Crystal  Case  Method  Remark  Result
baddeleyite-type HfO2  N_{O}, O site with 3 Hf ligands, mean bond length 2.08 Å, net spin moment 1 μB when the charge is 0 and 0 μB when it is -1, metastable geometry at charge -1  r2SCAN + one-dimensional multiphonon theory with HSE06 coupling  one charge is never the lowest (negative U); the host also self-traps holes; from an extrapolated curve; other routes probably dominate; near or past the s-wave limit, so it only shows fast capture; such values missed their lab check badly, and real capture can be far faster  direct NMP hole capture cross section, 300 K, charge state -1 1.6e-13 cm²
Si  Mn_{Si}, μ_tot(q = +1) = 2 μB, μ_tot(q = 0) = 3 μB  HSE06 + one-dimensional multiphonon theory  may be a broken-symmetry spin state; from an extrapolated curve; such values missed their lab check badly, and real capture can be far faster  direct NMP hole capture cross section, 300 K, charge state 0 4.3e-15 cm²; direct NMP hole capture cross section, 150 K, charge state 0 2.2e-15 cm²; direct NMP hole capture cross section, 450 K, charge state 0 5.3e-15 cm²; hole capture coefficient Cp at room temperature by direct multiphonon capture, initial charge state 0 6.6e-08 cm³/s; Ea of the hole-capture cross-section σp(T) around 300 K (initial charge state q = 0) 0.02 eV